Calculated properties

We ran r²SCAN on an O atom (bonded to 2 Ga and 1 Zn; 2.53 Å from the defect) at an O vacancy (charge +2; the missing O was bonded to 2 Ga and 1 Zn; nearest metals Zn at 1.8 Å, Ga at 2.2 Å, Ga at 2.3 Å, Zn at 2.9 Å and Zn at 3.4 Å) in amorphous InGaZnO4 (remark: not checked against measurements; a learned potential made the glass; without the cell's charged background, about 0.2 eV higher per unit of positive charge; with the core hole its sign may differ) and found that its initial-state O 1s core-level binding energy shift relative to the O average in the defect-free film is 0.07 eV and its initial-state O 1s core-level shift (CLS) from the same atom's binding energy in the pristine structure is -0.29 eV.